HSEsol run on MnBr2 (P-3m1) (remark: in its own antiferromagnetic order) finished: net magnetization = 0.00 μB/atom